DFT results

Ca2RhZn3Ge4 (P-4m2, No. 115) was studied in r2SCAN meta-GGA, where its reflectance dip wavelength equals 510 nm and its reflectivity at the dip wavelength equals 48 %. Within r2SCAN meta-GGA, Sc4Rh2Au (R-3m, No. 166) is found to have a reflectance dip wavelength of 440 nm and a reflectivity at the dip wavelength of 34 %. Within r2SCAN meta-GGA, LaYAuZn (P4mm, No. 99) is found to have a reflectance dip wavelength of 530 nm and a reflectivity at the dip wavelength of 52 %. Within r2SCAN meta-GGA, ScHf2Ni3 (P4/mmm, No. 123) is found to have a reflectance dip wavelength of 620 nm and a reflectivity at the dip wavelength of 37 %. Y6CSe2S3 (C2/m) was studied in r2SCAN meta-GGA, where its reflectance dip wavelength equals 520 nm and its reflectivity at the dip wavelength equals 13 %. Chevrel MgMo6S8 was studied in r2SCAN meta-GGA, where its reflectance dip wavelength equals 490 nm and its reflectivity at the dip wavelength equals 37 %. BaPd2Bi2 (P4/nmm, No. 129) was studied in r2SCAN+rVV10, where its reflectance dip wavelength equals 510 nm and its reflectivity at the dip wavelength equals 27 %. MnFe5 (Cmmm, No. 65) was studied in r2SCAN meta-GGA, where its reflectance dip wavelength equals 460 nm and its reflectivity at the dip wavelength equals 46 %. Y2Pt4ZnSn3 (P-4m2, No. 115) was studied in r2SCAN meta-GGA, where its reflectance dip wavelength equals 450 nm and its reflectivity at the dip wavelength equals 38 %. Mo2Co3Ga (P6_3/mmc, No. 194) was studied in r2SCAN meta-GGA, where its reflectance dip wavelength equals 430 nm and its reflectivity at the dip wavelength equals 55 %. ordered Mg0.5Zn1.5Al (C2/c, No. 15) was studied in r2SCAN meta-GGA, where its reflectance dip wavelength equals 570 nm and its reflectivity at the dip wavelength equals 78 %. Within r2SCAN+rVV10, NaTlTe2 (P-6m2, No. 187) is found to have a reflectance dip wavelength of 510 nm and a reflectivity at the dip wavelength of 18 %. Within r2SCAN meta-GGA, Ti2AlN (R-3m, No. 166) is found to have a reflectance dip wavelength of 630 nm and a reflectivity at the dip wavelength of 48 %. YCoAl5 (P4/mmm, No. 123) was studied in r2SCAN meta-GGA, where its reflectance dip wavelength equals 580 nm and its reflectivity at the dip wavelength equals 47 %. Ag5Zn6 (Immm, No. 71) was studied in r2SCAN meta-GGA, where its reflectance dip wavelength equals 540 nm and its reflectivity at the dip wavelength equals 67 %. Within r2SCAN meta-GGA, Zr3Se4 (Cmmm, No. 65) is found to have a reflectance dip wavelength of 490 nm and a reflectivity at the dip wavelength of 18 %. Sr2Ni3AgAs4 (P-4m2, No. 115) was studied in r2SCAN meta-GGA, where its reflectance dip wavelength equals 480 nm and its reflectivity at the dip wavelength equals 22 %. Within r2SCAN meta-GGA, Mg3Ir2Ga (Fd-3m, No. 227) is found to have a reflectance dip wavelength of 500 nm and a reflectivity at the dip wavelength of 49 %. Ba2Zn3Ga (Cm) was studied in r2SCAN meta-GGA, where its reflectance dip wavelength equals 500 nm and its reflectivity at the dip wavelength equals 46 %. Within r2SCAN meta-GGA, Y6Rh5Cu (Cmmm, No. 65) is found to have a reflectance dip wavelength of 460 nm and a reflectivity at the dip wavelength of 35 %. Ca2Pt2InSn3 (Cm, No. 8) was studied in r2SCAN meta-GGA, where its reflectance dip wavelength equals 720 nm and its reflectivity at the dip wavelength equals 50 %. Within r2SCAN meta-GGA, Sc2HfC2 (R-3m) is found to have a reflectance dip wavelength of 560 nm and a reflectivity at the dip wavelength of 35 %. Sc2ZrZnC (P4/mmm, No. 123) was studied in r2SCAN meta-GGA, where its reflectance dip wavelength equals 630 nm and its reflectivity at the dip wavelength equals 40 %. Within r2SCAN meta-GGA, Zr3GeAs2 (Immm) is found to have a reflectance dip wavelength of 720 nm and a reflectivity at the dip wavelength of 39 %. HgGaSbTe (R3m, No. 160) was studied in r2SCAN+rVV10, where its reflectance dip wavelength equals 460 nm and its reflectivity at the dip wavelength equals 37 %. Within r2SCAN meta-GGA, BaIn6Sn2 (P4/mmm, No. 123) is found to have a reflectance dip wavelength of 460 nm and a reflectivity at the dip wavelength of 72 %. Within r2SCAN+rVV10, La4RhSe3 (Cmmm, No. 65) is found to have a reflectance dip wavelength of 550 nm and a reflectivity at the dip wavelength of 25 %. Sr3Mg3Sn8 (Immm, No. 71) was studied in r2SCAN meta-GGA, where its reflectance dip wavelength equals 720 nm and its reflectivity at the dip wavelength equals 58 %. Within r2SCAN meta-GGA, TiMo2AlC2 MAX phase is found to have a reflectance dip wavelength of 520 nm and a reflectivity at the dip wavelength of 43 %. Within r2SCAN+rVV10, Cu3TiTe4 (P-43m, No. 215) is found to have a reflectance dip wavelength of 430 nm and a reflectivity at the dip wavelength of 32 %. Within r2SCAN meta-GGA, Mg2ZrZn (P4mm, No. 99) is found to have a reflectance dip wavelength of 700 nm and a reflectivity at the dip wavelength of 55 %. Nb4VSn2 (R-3m) was studied in r2SCAN meta-GGA, where its reflectance dip wavelength equals 420 nm and its reflectivity at the dip wavelength equals 51 %.